Hole carriers in AuLaBaSe<sub>2</sub>S in Cmcm, #63 was studied in r²SCAN with spin–orbit coupling, where its maximum power factor divided by relaxation time at 300 K equals 6.3 ×10¹⁰ W/(m K² s), its maximum power factor divided by relaxation time at 600 K equals 19 ×10¹⁰ W/(m K² s) and its maximum power factor divided by relaxation time at 900 K equals 32 ×10¹⁰ W/(m K² s).